Calculated properties

Ba3RuO5 (Immm) was studied in PBEsol, where its density equals 6.744 g/cm³, its average nearest-neighbor distance equals 2.252 Å, its unit-cell parameter a equals 3.835 Å, its unit cell dimension b equals 6.106 Å, its lattice constant c equals 12.47 Å and its average nearest-neighbor distance at the 6-coordinate Ru site equals 2.011 Å. CoAu2Al2 (I4/mmm) was studied in PBEsol, where its density equals 11.12 g/cm³, its average nearest-neighbor distance equals 2.711 Å, its unit-cell parameter a equals 2.853 Å, its lattice constant c equals 18.60 Å and its average nearest-neighbor distance at the 12-coordinate Au site equals 2.761 Å. Within r2SCAN, AuPbBi (Fddd) is found to have a density of 12.83 g/cm³, an average nearest-neighbor distance of 3.013 Å, a unit-cell parameter a of 6.109 Å, a unit cell dimension b of 9.677 Å, a lattice constant c of 21.48 Å and a min. NN distance for Au of 2.918 Å. SnIn6Te10 (R-3m) was studied in r²SCAN+D3(BJ), where its density equals 6.513 g/cm³, its average nearest-neighbor distance equals 2.944 Å, its unit-cell parameter a equals 4.275 Å, its lattice constant c equals 100.7 Å and its average nearest-neighbor distance at the 6-coordinate In site equals 3.018 Å. In2STe2 (R-3m) was studied in r²SCAN+rVV10, where its density equals 6.024 g/cm³, its average nearest-neighbor distance equals 2.853 Å, its unit-cell parameter a equals 4.101 Å, its lattice constant c equals 29.35 Å and its average nearest-neighbor distance at the 6-coordinate In site equals 2.878 Å. Within r2SCAN, CaAg4P2 (R-3m) is found to have a density of 6.721 g/cm³, an average nearest-neighbor distance of 2.668 Å, a unit-cell parameter a of 4.437 Å, a lattice constant c of 23.20 Å and an average distance from the Ag site to its first coordination shell of 2.813 Å. LuAg2O4 (I41/a) was studied in r2SCAN, where its density equals 8.818 g/cm³, its average nearest-neighbor distance equals 2.103 Å, its unit-cell parameter a equals 5.859 Å, its lattice constant c equals 9.979 Å and its average nearest-neighbor distance at the 4-coordinate Ag site equals 2.075 Å. Pb3Nb2TiO9 (P-3m1) was studied in r2SCAN, where its density equals 8.516 g/cm³, its average nearest-neighbor distance equals 2.157 Å, its unit-cell parameter a equals 5.677 Å, its lattice constant c equals 6.981 Å and its average nearest-neighbor distance at the 12-coordinate Pb site equals 2.843 Å.